| compound | space group | theory | result |
|---|---|---|---|
| Sc6N5F | C2/m | r2SCAN | ρ_calc 4.31 g/cm³; decomposition energy (negative if stable) -7 meV atom⁻¹; energy of cohesion 6.39 eV/atom; Fermi-level density of states 0.23 per eV per atom |
| Sr4SiTeSe | I212121 | r2SCAN+rVV10 | ρ_calc 4.33 g/cm³; decomposition energy (negative if stable) 68 meV atom⁻¹; energy of cohesion 3.95 eV/atom |
| copper magnesium vanadium oxide (Cu₃Mg₂VO₆) | C2/m | r2SCAN+rVV10 | ρ_calc 4.92 g/cm³; decomposition energy (negative if stable) 54 meV atom⁻¹; energy of cohesion 5.13 eV/atom |
| cobalt beryllium silicide (Co₂BeSi) | Fm-3m | r2SCAN | ρ_calc 6.85 g/cm³; decomposition energy (negative if stable) -53 meV atom⁻¹; energy of cohesion 4.96 eV/atom; Fermi-level density of states 0.28 per eV per atom |
| cadmium zinc tin nitride (CdZn₂Sn₃N₆) | Pna2₁ | r2SCAN+rVV10 | ρ_calc 6.73 g/cm³; decomposition energy (negative if stable) 32 meV atom⁻¹; energy of cohesion 3.71 eV/atom |
| CdGeN₂ | Pna2₁ | r2SCAN+rVV10 | ρ_calc 6.80 g/cm³; decomposition energy (negative if stable) -25 meV atom⁻¹; energy of cohesion 3.91 eV/atom |
| Rh-Pd-Bi compound RhPdBi₂ | P-3m1 | r2SCAN+rVV10 | ρ_calc 12.10 g/cm³; decomposition energy (negative if stable) 13 meV atom⁻¹; energy of cohesion 4.08 eV/atom; Fermi-level density of states 0.56 per eV per atom |
| Hf-Cu-Pb compound Hf₈Cu₅Pb₂ | Cmmm | r2SCAN | ρ_calc 12.19 g/cm³; decomposition energy (negative if stable) 59 meV atom⁻¹; energy of cohesion 5.18 eV/atom; Fermi-level density of states 0.58 per eV per atom |